DFT results

Formula & System & Method & Remark & ΔE$_{sub}$ [eV] \\
\hline
4H-Ge & Sb on a lattice site (site 1 of 2), on 1 of 32 sublattice sites & GGA-PBEsol & doubtful & 0.57 \\